formula, symmetry, method, result
MgSc6S8, Fm-3m, r2SCAN, mean net atomic charge of Mg from Bader analysis 1.70 e; mean net atomic charge of Sc from Bader analysis 1.72 e; mean net atomic charge of S from Bader analysis -1.50 e
Rb2TiP2, Ibam, r2SCAN+rVV10, mean net atomic charge of Rb from Bader analysis 0.77 e; mean net atomic charge of Ti from Bader analysis 1.57 e; mean net atomic charge of P from Bader analysis -1.55 e
CaEuRh2Sn4, Amm2, r2SCAN, mean net atomic charge of Ca from Bader analysis 1.38 e; mean net atomic charge of Eu from Bader analysis 1.29 e; mean net atomic charge of Rh from Bader analysis -1.13 e; mean net atomic charge of Sn from Bader analysis -0.10 e
Ba3YPtRuO9, C2/m, r2SCAN, mean net atomic charge of Ba from Bader analysis 1.61 e; mean net atomic charge of Y from Bader analysis 2.19 e; mean net atomic charge of Pt from Bader analysis 1.57 e; mean net atomic charge of Ru from Bader analysis 2.05 e; mean net atomic charge of O from Bader analysis -1.18 e
Li2MgMnF6, R3, r2SCAN+U, mean net atomic charge of Li from Bader analysis 0.92 e; mean net atomic charge of Mg from Bader analysis 1.79 e; mean net atomic charge of Mn from Bader analysis 1.65 e; mean net atomic charge of F from Bader analysis -0.88 e
Sr5Ru2N6, C2/c, r2SCAN, mean net atomic charge of Sr from Bader analysis 1.42 e; mean net atomic charge of Ru from Bader analysis 0.91 e; mean net atomic charge of N from Bader analysis -1.49 e
filled skutterudite NdRu4P12, -, r2SCAN, mean net atomic charge of Nd from Bader analysis 1.78 e; mean net atomic charge of Ru from Bader analysis 0.05 e; mean net atomic charge of P from Bader analysis -0.17 e
SrCe2Se2F4, I4/mmm, r2SCAN, mean net atomic charge of Sr from Bader analysis 1.72 e; mean net atomic charge of Ce from Bader analysis 2.01 e; mean net atomic charge of Se from Bader analysis -1.17 e; mean net atomic charge of F from Bader analysis -0.85 e
Hg3BrF, Imm2, r2SCAN+rVV10, mean net atomic charge of Hg from Bader analysis 0.41 e; mean net atomic charge of Br from Bader analysis -0.49 e; mean net atomic charge of F from Bader analysis -0.73 e
CrRh2S4, P4122, r2SCAN, mean net atomic charge of Cr from Bader analysis 1.35 e; mean net atomic charge of Rh from Bader analysis 0.51 e; mean net atomic charge of S from Bader analysis -0.59 e
Ta4ZnGeC2, P-6m2, r2SCAN, mean net atomic charge of Ta from Bader analysis 1.42 e; mean net atomic charge of Zn from Bader analysis -0.65 e; mean net atomic charge of Ge from Bader analysis -0.98 e; mean net atomic charge of C from Bader analysis -2.03 e
Ac3SbS6, Cmc21, r2SCAN+rVV10, mean net atomic charge of Ac from Bader analysis 2.10 e; mean net atomic charge of Sb from Bader analysis 1.23 e; mean net atomic charge of S from Bader analysis -1.25 e
MnPdRhS4, Imma, r2SCAN, mean net atomic charge of Mn from Bader analysis 1.30 e; mean net atomic charge of Pd from Bader analysis 0.33 e; mean net atomic charge of Rh from Bader analysis 0.60 e; mean net atomic charge of S from Bader analysis -0.56 e
NaPtIn5, P4/mmm, r2SCAN, mean net atomic charge of Na from Bader analysis 0.81 e; mean net atomic charge of Pt from Bader analysis -1.31 e; mean net atomic charge of In from Bader analysis 0.10 e
RaEu2NiO5, Immm, r2SCAN+U, mean net atomic charge of Ra from Bader analysis 1.58 e; mean net atomic charge of Eu from Bader analysis 2.01 e; mean net atomic charge of Ni from Bader analysis 1.25 e; mean net atomic charge of O from Bader analysis -1.37 e
Zr7Co3, P63mc, r2SCAN, mean net atomic charge of Zr from Bader analysis 0.91 e; mean net atomic charge of Co from Bader analysis -2.11 e